formula; space group; system; functional; remark; formation energy E_f [eV]
CsCu4Se3; P4/mmm; neutral Se vacancy (8-fold site), 32-atom cell, from the pure elements; PBEsol; -; 1.34
FeAl2B2; P4/mbm; neutral B interstitial, 40-atom cell, from the pure elements; PBEsol; -; 1.77
orthorhombic V₂W₂CN₃; Fmm2, No. 42; neutral Va_V, 24-atom supercell, referenced to the pure elements; r2SCAN; -; 4.21
rhombohedral In₅Ga₂As₂Sb₅; R3m, No. 160; neutral v_Sb (site 3 of 5), 42-atom supercell, referenced to the pure elements; r2SCAN; -; 2.28
orthorhombic MnAl₂; Fddd, No. 70; neutral Cᵢ, aluminum-rich, 24 atoms/cell; r2SCAN; doubtful; 0.54
monoclinic Ba₃CuIn; C2/m, No. 12; neutral v_Ba (4-fold site), 30-atom supercell, referenced to the pure elements; PBEsol; doubtful: a reported test of magnetic order or of stability may not show what is said of it; 1.19
Pd9CuIn2; P4/mmm; neutral Cu-on-Pd antisite (site 2 of 4), 24-atom cell, from the pure elements; PET-MAD-S 1.6 (machine-learned potential); -; 0.26
trigonal RbGaPH; P3m1, No. 156; neutral v_H, 36-atom supercell, referenced to the pure elements; SevenNet-l3i5 (machine-learned potential); -; 0.24
hexagonal YRh₃Sn₂; P6mm, No. 183; neutral v_Sn, 36-atom supercell, referenced to the pure elements; r2SCAN; -; 3.34
cotunnite-type CaH2; Pnma; neutral Ca vacancy, 24-atom cell, Ca-rich; PBEsol; -; 3.85
hexagonal Cr₃GaC₂; P6₃/mmc, No. 194; neutral Ga_Cr (6-fold site), 48-atom supercell, referenced to the pure elements; r2SCAN; doubtful; 2.60
ZrTa2; Fd-3m; neutral Ta vacancy, 24-atom cell, Ta-rich; PET-OMat-S (machine-learned potential); -; 1.89
orthorhombic Fe₇NiB₄; Amm2, No. 38; neutral v_Fe (site 2 of 5), 36-atom supercell, referenced to the pure elements; r2SCAN+rVV10; doubtful: it includes the strain energy of another functional's geometry; 2.24
CaIn6Ga; P4/mmm; neutral Ca-on-Ga antisite, 32-atom cell, from the pure elements; r2SCAN; -; -1.59
hexagonal Sc₂HfZn₆; P6/mmm, No. 191; neutral Sc_Zn, 27-atom supercell, referenced to the pure elements; r2SCAN; -; 1.35
rhombohedral Pb₂Sn₂SeTe₃; R3̄m, No. 166; neutral v_Se, 32-atom supercell, referenced to the pure elements; HSE06; doubtful: it includes the strain energy of another functional's geometry; 2.43
Ga3Al3P5Sb; P3m1; neutral P vacancy (site 1 of 5), 36-atom cell, from the pure elements; MS-B86bl; doubtful: it includes the strain energy of another functional's geometry; 4.11
tetragonal CdZn₂SSe₂; I4̄m2, No. 119; neutral Hᵢ, 30-atom supercell, referenced to the pure elements; PBEsol+D3; doubtful: it includes the strain energy of another functional's geometry; 1.78
triclinic SnGe₇SeTe₇; P1, No. 1; neutral v_Ge (site 4 of 7), 32-atom supercell, referenced to the pure elements; r2SCAN; doubtful: it includes the strain energy of another functional's geometry; -0.13
Au3InSbBi; P21/m; neutral Bi vacancy, 24-atom cell, from the pure elements; r2SCAN; doubtful: it includes the strain energy of another functional's geometry; 0.02
Ba2ThCu2Se5; C2/m; neutral Cu vacancy, 30-atom cell, from the pure elements; PET-OMat-S (machine-learned potential); -; 0.27
triclinic Pd₄Au₂Ag; P1, No. 1; neutral v_Au (next to 2 Ag, 2 Au and 8 Pd), 28-atom supercell, referenced to the pure elements; PBEsol; -; 1.65
tetragonal Zr₂AuZn; P4/mmm, No. 123; neutral v_Zn, 32-atom supercell, referenced to the pure elements; HSE06; doubtful: it includes the strain energy of another functional's geometry; 2.10
orthorhombic Pt₆Cu₅As; Immm, No. 71; neutral Pt_Cu (site 1 of 3), 36-atom supercell, referenced to the pure elements; BEEF-vdW; doubtful: it includes the strain energy of another functional's geometry; 0.45
TaV3Te8; P-6m2; neutral V interstitial, 36-atom cell, from the pure elements; r2SCAN+D3(BJ); doubtful: it includes the strain energy of another functional's geometry; -0.43
tetragonal GaAl₂N₃; I4̄m2, No. 119; neutral v_N (next to 2 Al and 2 Ga), 54-atom supercell, referenced to the pure elements; PBEsol; -; 4.67
tetragonal Pt₄Pd₃Al; I4/mmm, No. 139; neutral v_Pd (next to 4 Al and 8 Pt), 32-atom supercell, referenced to the pure elements; PBEsol; -; 1.26
monoclinic Sr₂CaPt₈Pd; C2/m, No. 12; neutral v_Pt (7-fold site), 36-atom supercell, referenced to the pure elements; MACE-MPA-0 (machine-learned potential); -; 1.76
tetragonal Y₃ScIn₄; P4/mmm, No. 123; neutral v_Y (14-fold site), 32-atom supercell, referenced to the pure elements; PBEsol; -; 1.63
Ga3Al3N5P; Cm; neutral Al vacancy (next to 4 N), 36-atom cell, from the pure elements; PBEsol; -; 6.93
orthorhombic Ga₃AsSb₂; Pmm2, No. 25; neutral Liᵢ, 24-atom supercell, referenced to the pure elements; HSE06; doubtful: it includes the strain energy of another functional's geometry; 0.22
monoclinic La₂RhPdGe₄; Pm, No. 6; neutral v_La (next to 10 Ge, 4 Pd and 1 Rh), 32-atom supercell, referenced to the pure elements; PET-OMAD-S (machine-learned potential); -; 4.03